When ReTeSCl4 [I-4, tetragonal] is calculated with r2SCAN+rVV10, the band centre from the valence band top (filled shells, S 3p) is -3.79 eV, the electrons per atom (filled shells, Cl 3p) is 5.4 and the band centre from the valence band top (filled shells, Cl 3p) is -2.31 eV.
When the Ba-La-Pt compound BaLaPt2 [R-3m, rhombohedral] is calculated with r²SCAN, the interband ε2 (0.5 eV) is 1.7, the interband ε2 (0.75 eV) is 2.0, the interband ε2 (1 eV) is 1.6, the interband ε2 (1.25 eV) is 2.4, the interband ε2 (1.5 eV) is 8.4 and the interband ε2 (2 eV) is 10.
When the Mg-Cu-Ga compound MgCu2Ga [P6_3/mmc, hexagonal] is calculated with r²SCAN, the electrons per atom (filled shells, Cu 3d) is 9.8, the band centre from the Fermi level (filled shells, Cu 3d) is -3.41 eV, the electrons per atom (filled shells, Ga 4s) is 1.5, the band centre from the Fermi level (filled shells, Ga 4s) is -6.62 eV, the electrons per atom (filled shells, Ga 4p) is 3.0 and the band centre from the Fermi level (filled shells, Ga 4p) is -3.24 eV.
When CdN4H12B6O10 [Fdd2, orthorhombic] is calculated with HSE, the calculated band gap is 6.14 eV.
We ran r²SCAN on the zirconium palladium phosphide ZrPd2P2 [P-3m1, trigonal] and found that its states at the Fermi level per eV per atom of its element (Zr 4d) is 0.60, its states at the Fermi level per eV per atom of its element (Pd 4d) is 0.59 and its states at the Fermi level per eV per atom of its element (P 3p) is 0.59.
When TiIrGa2 [Cmcm] is calculated with r²SCAN, the field gradient Vzz (Ti) is -4.15 ×10²¹ V/m², the field gradient's asymmetry (Ti) is 0.62, the quadrupole coupling size (Ti) is 24.8 MHz, the highest NQR line (Ti) is 5.10 MHz, the field gradient Vzz (Ga) is 3.57 ×10²¹ V/m² and the field gradient's asymmetry (Ga) is 0.28.
When the sodium lithium plutonium oxide Na3LiPu2O6 [C2/m, monoclinic] is calculated with r2SCAN+U, the volume is 13.5 Å³ per atom.
We ran r2SCAN+U on NiScF5 [C2/c] and found that its net moment is 0.00 μB per atom.
We ran r²SCAN on the strontium zirconium nitride SrZr4N6 [Cmcm, orthorhombic] and found that its nearest neighbours (Zr–N) is 2.02 Å and its nearest neighbours (Sr–N) is 2.49 Å.
We ran r²SCAN on the yttrium scandium indium nitride YSc2InN [P4/mmm, tetragonal] and found that its nearest neighbours (Sc–N) is 2.25 Å, its nearest neighbours (Y–N) is 2.37 Å and its nearest neighbours (Y–In) is 3.18 Å.
We ran r2SCAN+U on the calcium vanadium fluoride CaVF6 [P-1, triclinic] and found that its elastic constant (C45) is -0.7 GPa, its elastic constant (C46) is 7.0 GPa and its elastic constant (C56) is -14.9 GPa.
When the strontium nickel rhenium oxide SrNiReO6 [C2, monoclinic] is calculated with r2SCAN+U, the calculated least direct gap is 1.43 eV and the calculated band gap with spin-orbit coupling is 1.26 eV.